At the DFT (r2SCAN) level, Si at the Σ13 (31-40)[0001] symmetric tilt grain boundary in hcp Ru (solute at the most compressed Ru site of the GB, 1 atom per 0.83 nm²) (remark: this method missed its lab check) shows an energy of the segregated solute minus that of the solute on a substitutional site in bulk Ru of -0.92 eV.